First-principles data

We ran r2SCAN+rVV10 on the band of the O-H stretch of hydrogen-bonded OH bonded to two Al (3 modes per cell) at the reacting site after the step O-H* + SiCl4 → O-SiCl3* + HCl on surface-hydroxylated α-Al₂O₃(0001) with bridge-bonded OH at an areal density of 15.3 nm⁻² (cell area 1.4 nm²) (remark: such values missed their lab check in r2SCAN+rVV10; the product may have lower forms) and found that its harmonic vibrational frequency of the band's lowest mode is 3771 1/cm, its maximum harmonic wavenumber among the band's modes is 3826 1/cm, its harmonic wavenumber ν̃ probed by a surface-normal electric field is 3796 1/cm and its harmonic wavenumber for an electric field parallel to the surface is 3789 1/cm.